Calculated properties

harmonic transition-state theory on rev-vdW-DF2 gives CH2OH(ads) → CHOH(ads) + H(ads) on Si-terminated Mo5Si3(110) (remark: this method missed its lab check on barriers; the barrier may be too low, as DFT didn't follow the whole path) a log10 k_fwd (s⁻¹) at 200 °C of 7.7, a log10 k_fwd (s⁻¹) at 300 °C of 8.7, a log10 k_fwd (s⁻¹) at 400 °C of 9.4 and a lg(k_rev/s⁻¹) at 300 °C, site-normalised, unit coverages of 7.9.

harmonic transition-state theory on r²SCAN+rVV10//rev-vdW-DF2 predicts that the reaction RuF5* → RuF4* + F* on Ru/Si-terminated CsCl-type RuSi(110) (remark: the same calculation in rev-vdW-DF2 missed its lab check on barriers) has a log10 k_fwd (s⁻¹) at 200 °C of 2.2, a log10 k_fwd (s⁻¹) at 300 °C of 3.6, a log10 k_fwd (s⁻¹) at 400 °C of 4.7, a lg(k_rev/s⁻¹) at 300 °C, site-normalised, unit coverages of 3.9 and a common logarithm of the reaction probability per molecule striking the surface from the gas at 300 °C of 0.0.